First-principles data

[r²SCAN] GaInO4Zn (R3m), vacant O lattice site, ordered model, (3 Ga + 1 Zn)-coordinated O site, charge +2 (remark: a lower structure may have been missed; this charge state may not be the stable one): distance from the vacant site to Ga (the 3 nearest Ga) = 2.21 Å, distance from the vacant site to O (the 3 nearest O) = 2.56 Å, distance from the vacant site to Zn (the nearest Zn) = 2.56 Å, distance from the vacant site to O (the 4th to 6th nearest O) = 2.60 Å